| Crystal | Space group | Theory | Result |
|---|---|---|---|
| tetragonal RaThO3 | P4/mbm | DFT (r2SCAN) | net magnetic moment μ 0.00 Bohr magnetons per atom |
| tetragonal MgAl2SnAs4 | I-4 | DFT (r2SCAN) | volume 25.1 Å3/atom |